First-principles data

Calculations on a-Si<sub>0.73</sub>Ba<sub>0.17</sub>Al<sub>0.1</sub>O<sub>0.501</sub>N<sub>0.853</sub> with r2SCAN meta-GGA (remark: a learned potential made the glass) yield a low-frequency dielectric constant of 9.510.

With r2SCAN meta-GGA, we obtain for amorphous HfLaAlON (17.5 at.% Hf, 12.9 at.% La, 7.6 at.% Al, 54.6 at.% O and 7.4 at.% N) (remark: a learned potential made the glass) a low-frequency dielectric constant of 20.398.

Calculations on amorphous 85.7SiO<sub>2</sub>·14.3Y<sub>2</sub>O<sub>3</sub> with r2SCAN meta-GGA (remark: a learned potential made the glass) yield a low-frequency dielectric constant of 7.004.

Calculations on amorphous 46.9In<sub>2</sub>O<sub>3</sub>·21.9SnO<sub>2</sub>·21.9WO<sub>3</sub>·9.4Ga<sub>2</sub>O<sub>3</sub> with r2SCAN meta-GGA (remark: a learned potential made the glass) yield a low-frequency dielectric constant of 15.326.

Calculations on a-Si<sub>33.33</sub>O<sub>66.67</sub> with r2SCAN meta-GGA (remark: a learned potential made the glass) yield a static relative permittivity of 3.80 and an optical dielectric constant of 2.14.

With r2SCAN meta-GGA, we obtain for amorphous Al78Si22 oxide (remark: a learned potential made the glass) a low-frequency dielectric constant of 7.726.

Calculations on amorphous Zr46Hf37Al17 oxide with r2SCAN meta-GGA (remark: a learned potential made the glass) yield a low-frequency dielectric constant of 19.633.

Calculations on amorphous Nb44Si34Ti22 oxide with r2SCAN meta-GGA (remark: a learned potential made the glass) yield a low-frequency dielectric constant of 14.313.

Calculations on amorphous 63.7Y<sub>2</sub>O<sub>3</sub>·13.3Al<sub>2</sub>O<sub>3</sub>·23HfO<sub>2</sub> with r2SCAN meta-GGA (remark: a learned potential made the glass) yield a low-frequency dielectric constant of 17.113.

With r2SCAN meta-GGA, we obtain for amorphous Ge41Sn13Se27Te19 (remark: a learned potential made the glass) a low-frequency dielectric constant of 29.958.

With r2SCAN meta-GGA, we obtain for amorphous 79Al<sub>2</sub>O<sub>3</sub>·21Y<sub>2</sub>O<sub>3</sub> (remark: a learned potential made the glass) a low-frequency dielectric constant of 10.324.

Calculations on a-Al<sub>0.57</sub>Y<sub>0.23</sub>Si<sub>0.2</sub>O<sub>1.371</sub>N<sub>0.152</sub> with r2SCAN meta-GGA (remark: a learned potential made the glass) yield a low-frequency dielectric constant of 9.914.

With r2SCAN meta-GGA, we obtain for amorphous 71SiO<sub>2</sub>·29BaO (remark: a learned potential made the glass) a low-frequency dielectric constant of 7.498.

With r2SCAN meta-GGA, we obtain for a-B<sub>0.5</sub>Si<sub>0.5</sub>O<sub>1.209</sub>N<sub>0.361</sub> (remark: a learned potential made the glass) a low-frequency dielectric constant of 4.310.

With r2SCAN meta-GGA, we obtain for a-As<sub>23</sub>Te<sub>16</sub>Se<sub>61</sub> (remark: a learned potential made the glass) a low-frequency dielectric constant of 13.751.

Calculations on amorphous 46.5In<sub>2</sub>O<sub>3</sub>·45MgO·8.5Ga<sub>2</sub>O<sub>3</sub> with r2SCAN meta-GGA (remark: a learned potential made the glass) yield a low-frequency dielectric constant of 14.548.

Calculations on amorphous Ge19S59Te22 with r2SCAN meta-GGA (remark: a learned potential made the glass) yield a low-frequency dielectric constant of 10.133.

With r2SCAN meta-GGA, we obtain for a-Al<sub>0.58</sub>Si<sub>0.42</sub>O<sub>1.286</sub>N<sub>0.282</sub> (remark: a learned potential made the glass) a low-frequency dielectric constant of 7.104.

With r2SCAN meta-GGA, we obtain for amorphous Sb50Se50 (remark: a learned potential made the glass) a low-frequency dielectric constant of 27.413.

With r2SCAN meta-GGA, we obtain for amorphous Al76Hf15Si9 oxide (remark: a learned potential made the glass) a low-frequency dielectric constant of 10.027.

With r²SCAN+rVV10, we obtain for a-Sb<sub>28</sub>Te<sub>10</sub>Se<sub>62</sub> (remark: a learned potential made the glass) an ε<sub>s</sub> of 27.0.

With r2SCAN meta-GGA, we obtain for amorphous Si87Sr13 oxide (remark: a learned potential made the glass) a low-frequency dielectric constant of 5.280.

Calculations on a-Si<sub>74</sub>O<sub>7</sub>H<sub>19</sub> (ρ = 2.153 g/cm³) with r2SCAN meta-GGA (remark: a learned potential made the glass) yield a low-frequency dielectric constant of 12.537.

Calculations on amorphous 62.4ZrO<sub>2</sub>·5.8Nb<sub>2</sub>O<sub>5</sub>·31.7TeO<sub>2</sub> with r2SCAN meta-GGA (remark: a learned potential made the glass) yield a low-frequency dielectric constant of 17.272.